DFT results

Task: estimate the r2SCAN+rVV10 result for CsAg2ClF2 (space group P21/m).
Answer: average QTAIM atomic volume of Cs 35.4 Å3, average QTAIM atomic volume of Ag 19.5 Å3, average QTAIM atomic volume of Cl 28.8 Å3 and average QTAIM atomic volume of F 16.2 Å3

Q: What does r2SCAN+rVV10 give for Tl2AgCaBr5 (thallium silver calcium bromide) (space group Cmc2_1, orthorhombic)?
A: The average QTAIM atomic volume of Tl is 30.8 Å3, the average QTAIM atomic volume of Ag is 22.7 Å3, the average QTAIM atomic volume of Ca is 13.9 Å3 and the average QTAIM atomic volume of Br is 35.7 Å3.

Task: estimate the r2SCAN+rVV10 result for Y10NiSb5 (yttrium nickel antimonide) (space group Pmc2_1, orthorhombic).
Answer: average QTAIM atomic volume of Y 19.5 Å3, average QTAIM atomic volume of Ni 33.7 Å3 and average QTAIM atomic volume of Sb 41.5 Å3

Task: estimate the r2SCAN result for the Fe-Co compound Fe5Co3 (space group P4/mmm, tetragonal).
Answer: average QTAIM atomic volume of Fe 11.1 Å3 and average QTAIM atomic volume of Co 11.9 Å3

Task: estimate the r2SCAN result for Cd2RuF8 (cadmium ruthenium fluoride) (space group C2/m, monoclinic).
Answer: average QTAIM atomic volume of Cd 14.8 Å3, average QTAIM atomic volume of Ru 10.4 Å3 and average QTAIM atomic volume of F 14.3 Å3

Task: estimate the r2SCAN+rVV10 result for Cs2PaSeI5 (space group I4mm, tetragonal).
Answer: average QTAIM atomic volume of Cs 40.9 Å3, average QTAIM atomic volume of Pa 20.8 Å3, average QTAIM atomic volume of Se 44.1 Å3 and average QTAIM atomic volume of I 49.5 Å3

Task: estimate the r2SCAN+rVV10 result for ordered NbTe1.5Se0.5 (space group P-6m2, hexagonal).
Answer: average QTAIM atomic volume of Nb 15.5 Å3, average QTAIM atomic volume of Te 32.8 Å3 and average QTAIM atomic volume of Se 28.9 Å3

Q: What does r2SCAN+rVV10 give for CsSmZnTe3 (cesium samarium zinc telluride) (space group Cmcm, orthorhombic)?
A: The average QTAIM atomic volume of Cs is 39.2 Å3, the average QTAIM atomic volume of Sm is 19.6 Å3, the average QTAIM atomic volume of Zn is 16.7 Å3 and the average QTAIM atomic volume of Te is 47.6 Å3.

Q: What does r2SCAN give for Hf3Ta2Ge3 (hafnium tantalum germanide) (space group P6_3/mcm, hexagonal)?
A: The average QTAIM atomic volume of Hf is 16.4 Å3, the average QTAIM atomic volume of Ta is 16.0 Å3 and the average QTAIM atomic volume of Ge is 20.9 Å3.

Task: estimate the r2SCAN result for Na2SbO(OH)5 (space group P-1, triclinic).
Answer: average QTAIM atomic volume of Na 8.7 Å3, average QTAIM atomic volume of Sb 9.0 Å3, average QTAIM atomic volume of O 16.1 Å3 and average QTAIM atomic volume of H 1.6 Å3

Q: What does r2SCAN+rVV10 give for BaPdAs (barium palladium arsenide) (space group I4_1md, tetragonal)?
A: The average QTAIM atomic volume of Ba is 25.7 Å3, the average QTAIM atomic volume of Pd is 24.0 Å3 and the average QTAIM atomic volume of As is 26.5 Å3.

Task: estimate the r2SCAN+rVV10 result for Tl2MgCdBr6 (thallium magnesium cadmium bromide) (space group R-3, rhombohedral).
Answer: average QTAIM atomic volume of Tl 32.4 Å3, average QTAIM atomic volume of Mg 5.9 Å3, average QTAIM atomic volume of Cd 16.5 Å3 and average QTAIM atomic volume of Br 35.1 Å3

Q: What does r2SCAN+rVV10 give for CBrF3 (space group P21/c)?
A: The average QTAIM atomic volume of C is 3.2 Å3, the average QTAIM atomic volume of Br is 35.5 Å3 and the average QTAIM atomic volume of F is 14.9 Å3.

Task: estimate the r2SCAN+U result for NpAm6O12 (neptunium americium oxide) (space group R-3, rhombohedral).
Answer: average QTAIM atomic volume of Np 15.8 Å3, average QTAIM atomic volume of Am 17.5 Å3 and average QTAIM atomic volume of O 13.8 Å3

Task: estimate the r2SCAN result for Y5Sc (space group P-62m).
Answer: average QTAIM atomic volume of Y 30.9 Å3 and average QTAIM atomic volume of Sc 33.8 Å3

Task: estimate the r2SCAN result for TaPdCu (space group P-6m2).
Answer: average QTAIM atomic volume of Ta 14.3 Å3, average QTAIM atomic volume of Pd 16.8 Å3 and average QTAIM atomic volume of Cu 12.8 Å3